DFT results

| Crystal | Space group | System | Functional | Remark | Result | experiment |
|---|---|---|---|---|---|---|
| Ni2GeSi | Pmn21 | (100) surface, 10.1 Å film | LDA | - | D(E) averaged from about 0.2 eV below to about 0.2 eV above E_F 0.381 states/eV per atom | - |
| GePbCSn | P3m1 | - | LDA | - | calculated energy gap 0.00 eV | - |
| Ge2SiN4 | P2_1/m | (0 1 0) facet, 4.5 Å film | HSE06@PBE | - | calculated energy gap 1.65 eV | - |
| ThCr2Si2-type BaRh2As2 | I4/mmm | (1 0 1) facet, 7.7 Å film | GGA-PBEsol | - | D(E) averaged from about 0.2 eV below to about 0.2 eV above E_F 0.319 states/eV per atom | - |
| alpha-disodium disulfide | P-62m | (10-10) facet, 17.7 Å film | GGA-PBE | - | IP 3.75 eV | - |
| ordered Si0.75Ge0.25O2 | P3 | - | r²SCAN+rVV10 | - | hole conductivity effective mass (directional harmonic mean) 1.931 m_e | - |
| Pt4S3Se5 | P3m1 | I substituting for S (site 1 of 3), 1 in 9 | rev-vdW-DF2 | - | ΔE_sub 0.79 eV | - |
| Li2TaNbO6 | R-3 | - | SevenNet-l3i5+D3(BJ) (machine-learned potential) | - | lowest ω_opt(Γ) (< 0 if imaginary) -81.18 1/cm | - |
| IrPtSi2 | Pmn21 | (100) surface, 7.1 Å film | GGA-PBEsol | - | D(E) averaged from about 0.4 eV below to about 0.4 eV above E_F 0.458 states/eV per atom | - |
| tetradymite-type Sb2SeTe2 | R-3m | sheet, 3 layers | LDA | - | EA 4.69 eV | - |
| MnP-type nickel monogermanide | - | (1 0 0) facet, 5.2 Å film | LDA | - | work function φ 4.73 eV | - |
| TiTaAl4 | Amm2 | - | PET-MAD-S 1.6 (machine-learned potential) | - | polycrystalline shear modulus in the Voigt-Reuss-Hill approximation 81.15 GPa; Hill-averaged Young's modulus 197.2 GPa; ν (Hill average) 0.215; longitudinal sound speed in the polycrystalline material 6.140 km s⁻¹; speed of sound (shear waves, polycrystal) 3.701 km s⁻¹; Debye characteristic temperature from elastic data 486.3 K | - |
| Sc2TiSiO7 | Cm | (010) surface, 8.7 Å film | GGA-PBEsol | - | calculated energy gap 3.86 eV | - |
| TaSi2 | P3212 | Ge substituting for Si, 1 in 18 | r²SCAN | - | cell length a 4.791 angstrom; unit cell dimension c 6.571 angstrom; mean distance between the dopant and its 14 nearest neighbours 2.866 angstrom; relative change in mean atomic volume 0.612 % | - |
| Mg3STe2 | P-3m1 | (11-20) facet, 10.0 Å film | r²SCAN+D3(BJ) | - | IP 4.85 eV | - |
| Zr2S2SeTe | - | neutral Te-on-Se antisite in a sheet, 36-atom cell | GGA-PBE | doubtful | work function φ 4.93 eV | - |
| WSSe | - | two-dimensional (2D) nanosheet | GGA-PBE | doubtful | IP 5.09 eV | - |
| In2ScGaO6 | R3 | - | PW91 | - | ΔH_mix relative to InScO3 (R3c) and InGaO3 (R3c) 2.255 meV atom⁻¹ | - |
| 4H-stannic sulfide | - | two-dimensional (2D) nanosheet, 3 layers | PBE+D3 | - | calculated lowest direct band-gap energy E_dir 1.592 eV | bulk SnS2 (CdI2 type, P-3m1): smallest direct gap 2.88 eV (single crystal, forbidden direct transitions, optical absorption) |
| lonsdaleite (carbon) | P6_3/mmc | - | PBE0@PBE | - | calculated energy gap 5.05 eV | C (diamond, Fd-3m): band gap 5.5 eV (300 K) |
| Sr2HfZrO6 | P4/mbm | neutral Hf vacancy defect (Vac(Hf)), 40-atom cell, from the pure elements | PET-OMat-S (machine-learned potential) | - | defect formation energy 16.62 eV | - |
| Mg2HfSiO6 | R3 | - | vdW-DF-cx | - | calculated largest gap near E_F 5.014 eV; calculated E_gap (HOMO-LUMO) 5.014 eV | - |
| LaScTaNbO8 | I-4 | - | r²SCAN | - | cell volume per atom 12.5 Å3/atom | - |
| Ag3CuSn2 | Immm | (0 1 0) facet, 8.4 Å film | GGA-PBEsol | - | average nearest-neighbor distance ⟨d_NN⟩ 2.728 angstrom; distance between the top and bottom atomic planes of the slab 6.716 angstrom; minimum interatomic distance 2.623 angstrom | - |